Computed values

tetragonal hafnium(IV) silicate (space group I41/amd, no. 141), F(O), μ_tot(q = +1) = 0 μB, μ_tot(q = 0) = 1 μB / HSE06 (remark: one charge is never the lowest (negative U); such values missed their lab check) / relaxation energy (charge +1, from the geometry of charge 0): 3.28 eV
hexagonal La2O3(0001) with 5.8 HBr nm⁻² adsorbed on the initially clean surface, periodic surface cell, 1.20 nm² in area / r2SCAN+rVV10 (remark: a rebuilt layer, which a real surface needn't reach) / mean Bader charge before the modification (surface O bonded to 1 H of the added atoms): -1.41 e / mean Bader charge after the modification (surface O bonded to 1 H of the added atoms): -1.35 e / mean length of the intact back bonds to La before the modification (surface O bonded to 1 H of the added atoms): 2.665 Å / mean length of the intact back bonds to La after the modification (surface O bonded to 1 H of the added atoms): 2.725 Å
Ge–O bond cleavage by aqueous F⁻ in Ge(OH)3-OSiH3 (a cluster model of SiGe oxide), 4 additional explicit water molecules, 1 M etchant, associative mechanism / LC-ωPBE-D3(BJ)/SMD//B3LYP-D4 (remark: this method missed its lab check) / Gibbs energy barrier at 25 °C (largest rise from the reactants or any minimum reached first): 61.6 kJ/mol / log10 of the Eyring rate per bond in s⁻¹ (25 °C, 1 mol/L of etchant): 2.0
gas-phase ion-pair formation e⁻ + W(O)Et4 → W(O)Et3⁺ + C2H5⁻ + e⁻ / ωB97M-V//ωB97X-D3(BJ) (remark: not checked against measurements) / thermochemical threshold energy at 0 K: 8.29 eV
hexagonal niobium(III) nitride (space group P-6m2, no. 187), Y(Nb), chemical potentials bounded by the elemental phases or spontaneous vacancy formation, competing compounds not considered / PBEsol on r2SCAN geometries (remark: not checked against measurements) / solution energy (Nb-rich, Y from bulk Y): 1.20 eV / solution energy (N-rich, Y from bulk Y): -1.46 eV
product complex of the gas-phase abstraction Cu(Me-amd) + O → Cu(CH3NC(CH2)NCH3) + OH, triplet; Me-amd: N,N'-dimethylacetamidinate / PW6B95-D3(BJ)//ωB97X-D3(BJ) (remark: not checked against measurements) / enthalpy at 298 K relative to the separated reactants: -312.7 kJ/mol
adsorbate-free Pt (111) facet, C atom (bonded to 3 H and Si; one of 3 alike) of intact adsorbed SiMe3Cl, surface concentration Γ = 0.94 nm⁻² / r2SCAN+rVV10 (remark: at best metastable, as a reacted form is lower) / shortest bond length C-H: 1.09 Å / longest bond length C-H: 1.10 Å / bond length C-Si: 1.85 Å / height above the adsorbate-free surface's top heavy atom: 3.5 Å
gaseous Hf(MeCp)2(OMe), name: methoxobis(methylcyclopentadienyl)hafnium / G0W0@ωB97X-D3(BJ)//ωB97X-D3(BJ) (remark: not checked against measurements) / binding energy of occupied level 19 (counted from the highest, with levels of like energy grouped): 17.9 eV / binding energy of occupied level 20 (counted from the highest, with levels of like energy grouped): 21.2 eV / binding energy of occupied level 21 (counted from the highest, with levels of like energy grouped): 21.3 eV / binding energy of occupied level 22 (counted from the highest, with levels of like energy grouped): 22.2 eV / binding energy of occupied level 23 (counted from the highest, with levels of like energy grouped): 23.7 eV / binding energy of occupied level 24 (counted from the highest, with levels of like energy grouped): 26.7 eV